In₂Ru₂LaB [P4/mmm], P incorporated on the B sublattice, substituted fraction x = 1/4 by r2SCAN => density of states within about 0.4 eV of the Fermi level 0.444 states/eV per atom
ZnMgGeO₄ [Cm] by r2SCAN => formation energy -2.0 eV/atom
TaHfN [P4/nmm], (100) face, film thickness 8.2 Å by r2SCAN => density of states within about 0.2 eV of the Fermi level 0.624 states/eV per atom
HfGeO4 [I41/a], Ir substituting for Ge, 25% Ir by optB88-vdW (remark: doubtful) => calculated widest gap near the Fermi level 1.515 eV
Al2Se5 [C2/m], sheet, 4 layers by TASK => hole mass (harmonic mean over directions) 0.758 m_e
Sc4AgCu2Al [R-3m], neutral Al vacancy, 32-atom cell by HSE06 => density of states within about 0.4 eV of the Fermi level 0.582 states/eV per atom
Ni₃Ge [Pmmn] by PET-OMat-S (machine-learned potential) => formation energy -0.2 eV/atom; vs observed: Ni3Ge (Pm-3m): formation enthalpy -117 kJ/mol
L12 InPt₃ [Pm3̄m] by MS1 => density of states within about 0.4 eV of the Fermi level 0.659 states/eV per atom